monoclinic ScNi<sub>5</sub>Ga<sub>7</sub> [C2, monoclinic], neutral Ga monovacancy (V<sub>Ga</sub>) (next to 7 Ga, 6 Ni and 1 Sc), cell size N<sub>atoms</sub> = 26; DFT-r2SCAN; mean outward displacement of first-shell atoms from the defect site -0.043 angstrom; largest displacement magnitude among host-lattice atoms 1.188 angstrom
monoclinic BeV<sub>2</sub>O<sub>6</sub> [C2, monoclinic], neutral O monovacancy (v<sub>O</sub>) (site 1 of 3), cell size N<sub>atoms</sub> = 36; DFT-HSE06; mean outward displacement of first-shell atoms from the defect site 0.661 angstrom; largest displacement magnitude among host-lattice atoms 1.135 angstrom
SrNb6Sn6 [P6/mmm], neutral Nb vacancy, 26-atom cell; DFT-r2SCAN; mean outward displacement of first-shell atoms from the defect site -0.020 angstrom; largest displacement magnitude among host-lattice atoms 0.118 angstrom
LaNb2Ni9 [C2/m], neutral Nb vacancy, 36-atom cell; DFT-r2SCAN; mean outward displacement of first-shell atoms from the defect site -0.008 angstrom; largest displacement magnitude among host-lattice atoms 0.276 angstrom
trigonal In<sub>2</sub>AlPAs<sub>2</sub> [P3m1, trigonal], neutral In monovacancy (V<sub>In</sub>) (site 3 of 4), cell size N<sub>atoms</sub> = 48; DFT-r2SCAN; mean outward displacement of first-shell atoms from the defect site -0.317 angstrom; largest displacement magnitude among host-lattice atoms 0.358 angstrom
hexagonal Mn [P6<sub>3</sub>/mmc, hexagonal], neutral lattice vacancy (V<sub>Mn</sub>) (site 2 of 2), cell size N<sub>atoms</sub> = 36; DFT-r2SCAN; mean outward displacement of first-shell atoms from the defect site -0.038 angstrom; largest displacement magnitude among host-lattice atoms 0.088 angstrom
tetragonal La<sub>2</sub>Cu<sub>3</sub>PtGe<sub>4</sub> [P-4m2, tetragonal], neutral Ge-on-Cu antisite (Ge<sub>Cu</sub>) (4-fold site), cell size N<sub>atoms</sub> = 30; DFT-r2SCAN; mean outward displacement of first-shell atoms from the defect site 0.102 angstrom; largest displacement magnitude among host-lattice atoms 0.109 angstrom
orthorhombic Ga<sub>6</sub>P<sub>2</sub>As<sub>3</sub>Sb [Pmm2, orthorhombic], neutral Sb-on-P antisite (Sb<sub>P</sub>), cell size N<sub>atoms</sub> = 24; DFT-r2SCAN; mean outward displacement of first-shell atoms from the defect site 0.181 angstrom; largest displacement magnitude among host-lattice atoms 0.204 angstrom
monoclinic MgZrNb<sub>2</sub>O<sub>8</sub> [P2, monoclinic], neutral Nb monovacancy (V<sub>Nb</sub>) (site 2 of 2), cell size N<sub>atoms</sub> = 48; DFT-HSE06; mean outward displacement of first-shell atoms from the defect site 0.243 angstrom; largest displacement magnitude among host-lattice atoms 0.559 angstrom
tetragonal K<sub>2</sub>HgSnSe<sub>4</sub> [I-42m, tetragonal], neutral Se monovacancy (V<sub>Se</sub>), cell size N<sub>atoms</sub> = 32; DFT-r2SCAN; mean outward displacement of first-shell atoms from the defect site 0.115 angstrom; largest displacement magnitude among host-lattice atoms 0.775 angstrom
hexagonal SrZn<sub>3</sub>Ga<sub>2</sub> [P6/mmm, hexagonal], neutral Zn monovacancy (V<sub>Zn</sub>), cell size N<sub>atoms</sub> = 36; DFT-r2SCAN; mean outward displacement of first-shell atoms from the defect site -0.077 angstrom; largest displacement magnitude among host-lattice atoms 0.183 angstrom
monoclinic InGa<sub>7</sub>Se<sub>4</sub>S<sub>4</sub> [Pm, monoclinic], neutral Se monovacancy (V<sub>Se</sub>) (site 2 of 4), cell size N<sub>atoms</sub> = 32; r²SCAN+D3(BJ); mean outward displacement of first-shell atoms from the defect site -0.194 angstrom; largest displacement magnitude among host-lattice atoms 0.312 angstrom
rhombohedral Pb<sub>2</sub>AsI [R3m, rhombohedral], neutral Pb monovacancy (V<sub>Pb</sub>) (6-fold site), cell size N<sub>atoms</sub> = 28; DFT-r2SCAN; mean outward displacement of first-shell atoms from the defect site 0.033 angstrom; largest displacement magnitude among host-lattice atoms 0.117 angstrom
Ca2Rh3Zn [R-3m], neutral Zn vacancy, 24-atom cell; DFT-r2SCAN; mean outward displacement of first-shell atoms from the defect site 0.033 angstrom; largest displacement magnitude among host-lattice atoms 0.078 angstrom
AuInSb [F-43m], neutral Sb-on-Au antisite, 48-atom cell; DFT-r2SCAN; mean outward displacement of first-shell atoms from the defect site 0.193 angstrom; largest displacement magnitude among host-lattice atoms 0.276 angstrom
Rh14CuAl [P4/mmm], neutral Rh vacancy (site 2 of 5), 32-atom cell; DFT-r2SCAN; mean outward displacement of first-shell atoms from the defect site -0.038 angstrom; largest displacement magnitude among host-lattice atoms 0.049 angstrom